monoclinic magnesium tungsten oxide, biaxially strained by +1.6% in the (100) plane, cell otherwise fixed by r2SCAN meta-GGA -> electron effective mass 2.35 m0
Al3InN4 (space group Cm), +1.5% uniaxial strain along [010], other dimensions held by mBJ -> electron effective mass 0.29 m0
NbSe₂F (space group P2₁2₁2₁, No. 19) by DFT (PBEsol) -> electron effective mass 0.64 m0
chromium diiodide (CrI₂) (space group P2₁, No. 4), biaxially strained by +4.5% in the (010) plane, cell otherwise fixed by PBE+D3(BJ) -> electron effective mass 1.10 m0
hafnium dioxide (HfO₂) (space group Pca2₁, No. 29), (001) in-plane biaxial strain of +2% by DFT (PBEsol) -> electron effective mass 1.77 m0
Fe₂Zr₂AsI (space group R3m, No. 160) by DFT (PBEsol) -> electron effective mass 0.41 m0
monoclinic CDP (space group P2₁/m, No. 11) by DFT (PBEsol) -> electron effective mass 0.47 m0
Ge₃STe₂ (space group P3̄m1, No. 164) by DFT (PBE) -> electron effective mass 0.10 m0